compound & space group & system & method & remark & result \\
\hline
the aqueous cleavage of the Si-Si bond of SiH(OSiH3)(SiH3)-SiH3 (a cluster model of silicon's native oxide) by water (helped by NH3) & - & 3 further explicit waters, etchant at 1 mol/L, associative path & r²SCAN-D4/SMD//B3LYP-D4 & this method missed its lab check & Gibbs free energy of association of the separated reactants into the reactant complex at 25 °C 32.7 kJ/mol; Gibbs free energy of the first transition state (Si-O bond formation and H transfer) relative to the separated reactants at 25 °C 36.4 kJ/mol; ΔG of the first intermediate (adduct) vs. separated reactants at 25 °C 38.7 kJ/mol; Gibbs energy change from the separated reactants to transition state 2 (Si–Si bond scission) at 25 °C 50.7 kJ/mol; ΔG(IM2) relative to isolated reactants (bond cleaved, new group on central atom, T = 25 °C) 38.8 kJ/mol; Gibbs free energy of TS3 (H transfer) relative to the separated reactants at 25 °C 31.6 kJ/mol \\
(2×1)-reconstructed Si(100) surface with one Si–OH and one Si–H per dimer, all Si–OH on the same side of the row & - & C atom (in C16H41HfN4; bonded to 3 H and C; one of 8 alike) of reacted Hf(NEt2)4 (turned into C16H41HfN4 (with H from the slab, on O)), 0.42 nm⁻² coverage & r²SCAN+rVV10 & the surface is metastable, as it has a lower form; other products may be lower & d(C–H) 1.09 Å; length of the C–C bond 1.53 Å; vertical position with respect to the top non-H surface atom prior to adsorption 5.2 Å \\
gaseous VCl2(OtBu) & - & name: (tert-butoxo)dichlorovanadium & ωB97M-V//ωB97X-D3(BJ) & not checked against measurements & EA_adiab 2.13 eV \\
4H-SiC & - & boron substituting for carbon paired with phosphorus substituting for silicon, 4H polytype, charge +1, spin 1/2, on the quasi-cubic site of C and the quasi-cubic site of Si, about C1 symmetry, nucleus: Si with 4 C at 1.88 to 1.91 Å, 4.78 Å from the atom with the most spin, mean of 2 alike & DD-PBE0 on HSE06 geometries & rough, as it's sensitive to the k-mesh; the isotropic part lacks core polarization & ²⁹Si Fermi contact term 9.36 MHz; ²⁹Si anisotropic hyperfine parameter b (with A∥ = a + 2b) -3.31 MHz \\
a-InGaZnO (In:Ga:Zn = 1:3:2) & - & Zn atom (bonded to 4 O; 3.98 Å from the defect) at an O vacancy holding one H (charge -1; as H on metal; the missing O was bonded to 2 Ga and 2 Zn; nearest metals Ga at 1.8 Å, Zn at 2.2 Å, Ga at 2.4 Å, Zn at 3.3 Å and Ga at 3.6 Å) & HSE06 on r²SCAN geometries & such values missed their lab check; a learned potential made the glass; metals trap two of the electrons, and in HSE06 such forms are almost never as stable as charge +1 & C_Q(⁶⁷Zn) 24.6 MHz \\
Pt(MeCp)Me3 adsorbed on bare rutile TiO2(110) & - & 0.87 intact molecules per nm² & r²SCAN+rVV10 & - & shortest H(adsorbate)-Ti(surface) bond length 2.38 Å; largest Pt-C bond length change upon adsorption -0.033 Å \\
outward migration of atomic hydrogen at the aluminum-terminated (100) surface of NiAl & - & adsorbed hydrogen at 10.6 atoms/nm² (7 per cell), the least strongly bound atom going from its preferred site ≤2.15 Å deep to its preferred surface site, co-adsorbates left on the surface, classical hopping without tunneling & RPBE + harmonic transition-state theory on rescaled rev-vdW-DF2 geometries and vibrations & not checked against measurements & log10 k (k in s⁻¹) at 200 °C 12.4; log10 k (k in s⁻¹) at 300 °C 12.5; log10 k (k in s⁻¹) at 400 °C 12.7 \\
amorphous Ga-Zn mixed oxide with a molar Ga-to-Zn ratio of 1:5 & - & O atom (of a hydroxyl; neighbours Zn at 1.98 Å (which has 4 O), Zn at 2.02 Å (4 O), Zn at 2.03 Å (4 O); H at 1.008 Å; 1.01 Å from the defect) at interstitial H (charge +1; as a hydroxyl; nearest metals Zn at 2.4 Å, Zn at 2.5 Å, Zn at 2.5 Å, Zn at 2.6 Å and Zn at 2.6 Å) & HSE06 on r²SCAN geometries & such values missed their lab check; a learned potential made the glass & nuclear quadrupole coupling constant C_Q of ¹⁷O -4.09 MHz; quadrupolar asymmetry parameter η$_{Q}$ 0.76 \\
cubic SrTiO$_{3}$ & No. 221 & platinum substituting for strontium & hybrid DFT (HSE06) & this charge state isn't settled & d$_{min}$(Pt–O), q = +6 1.94 Å; off-center distance of the Pt dopant, charge state +6 0.88 Å; d$_{min}$(Pt–O), q = +5 1.94 Å; off-center distance of the Pt dopant, charge state +5 0.97 Å; d$_{min}$(Pt–O), q = +2 1.88 Å; off-center distance of the Pt dopant, charge state +2 1.04 Å \\
reaction of ZrHCl$_{3}$ with H$_{2}$ to form ZrH$_{2}$Cl$_{2}$ and HCl in the gas phase & - & - & collision-limit rate theory on PBE0-D3(BJ)//ωB97X-D3(BJ) & the same calculation in ωB97M-V missed its lab check on rates; no saddle was found, and the real rate may be far lower & log10 of an upper bound on the high-pressure-limit rate coefficient in cm³ molecule⁻¹ s⁻¹ at 100 °C -35.8; log10 of an upper bound on the high-pressure-limit rate coefficient in cm³ molecule⁻¹ s⁻¹ at 200 °C -29.9; log10 of an upper bound on the high-pressure-limit rate coefficient in cm³ molecule⁻¹ s⁻¹ at 300 °C -26.0; log10 of an upper bound on the high-pressure-limit rate coefficient in cm³ molecule⁻¹ s⁻¹ at 400 °C -23.2 \\
one Ta adatom on strained Au(111) (ε$_{xx}$ = ε$_{yy}$ = +3%) & - & - & DFT (PBEsol) & the same calculation in r2SCAN+rVV10 missed its lab check on metal adatoms; the adatom is metastable, as it's lower once it enters or rearranges the surface & atomic adsorption energy with respect to the isolated atom (negative means binding) -5.397 eV \\
hafnium zirconium oxide (HfZrO$_{4}$) & No. 7 & carbon substituting for oxygen paired with silicon substituting for hafnium, polar orthorhombic phase, Hf and Zr in alternate (001) planes, charge +1, spin 1/2, on the O site with 2 Hf and 1 Zr at a mean 2.11 Å, about C1 symmetry, nucleus: O with 1 C at 1.44 Å, 1 Hf at 2.13 Å and 2 Zr at 2.26 to 2.87 Å, 1.44 Å from the atom with the most spin & r²SCAN on HSE06 geometries & in a test radical the isotropic part was over 25% off the all-electron value & isotropic hyperfine interaction with the oxygen-17 nucleus -18.1 MHz; ¹⁷O dipolar hyperfine coupling T (A∥ = a$_{iso}$ + 2T) -12.4 MHz \\